DFT results

PET-OMat-S (machine-learned potential) run on hexagonal HfZrAsP in P-6m2 finished: lowest zone-center optical phonon frequency (negative if imaginary) = 83.11 1/cm
SevenNet-l3i5 (machine-learned potential) run on NaCrF6 in Fm-3m finished: lowest zone-center optical phonon frequency (negative if imaginary) = -38.17 1/cm
PET-OMat-S (machine-learned potential) run on hexagonal Ba3Sr3Ca in P6_3/m finished: lowest zone-center optical phonon frequency (negative if imaginary) = 35.98 1/cm
PBEsol run on hexagonal Mg3NiIn3Ge2 in P-62m finished: lowest zone-center optical phonon frequency (negative if imaginary) = 69.42 1/cm
PBEsol run on monoclinic Cd3Zn2S3Te2 in Cm finished: lowest zone-center optical phonon frequency (negative if imaginary) = 36.61 1/cm
PBEsol run on V8Au in I4/mmm finished: lowest zone-center optical phonon frequency (negative if imaginary) = 117.4 1/cm
SevenNet-l3i5 (machine-learned potential) run on hexagonal Ti3Pd3Ge2Si in P-62m finished: lowest zone-center optical phonon frequency (negative if imaginary) = 80.98 1/cm
PBEsol run on tetragonal Ru2PtGa3 in P4/mmm finished: lowest zone-center optical phonon frequency (negative if imaginary) = 56.25 1/cm
SevenNet-l3i5 (machine-learned potential) run on tetragonal Ti4Co5Ag in P4/mmm finished: lowest zone-center optical phonon frequency (negative if imaginary) = 50.20 1/cm
MACE-MPA-0 (machine-learned potential) run on tetragonal InPO4 in I-4 finished: lowest zone-center optical phonon frequency (negative if imaginary) = 102.2 1/cm
PET-OMat-S (machine-learned potential) run on monoclinic Mg2Cr2O7 in C2/m finished: lowest zone-center optical phonon frequency (negative if imaginary) = 119.8 1/cm
PET-OMat-S (machine-learned potential) run on V3CrMn in Cmcm finished: lowest zone-center optical phonon frequency (negative if imaginary) = 127.2 1/cm
PBEsol run on tetragonal LaAgCuGe2 in I-4m2 finished: lowest zone-center optical phonon frequency (negative if imaginary) = 54.82 1/cm
PET-OMat-S (machine-learned potential) run on tetragonal TaCo2Al5 in I4/mmm finished: lowest zone-center optical phonon frequency (negative if imaginary) = 127.4 1/cm
PBEsol run on monoclinic Ta5Cu in C2/m finished: lowest zone-center optical phonon frequency (negative if imaginary) = 98.50 1/cm
PET-OMat-S (machine-learned potential) run on orthorhombic LaPtAuAl5 in Imm2 finished: lowest zone-center optical phonon frequency (negative if imaginary) = 54.20 1/cm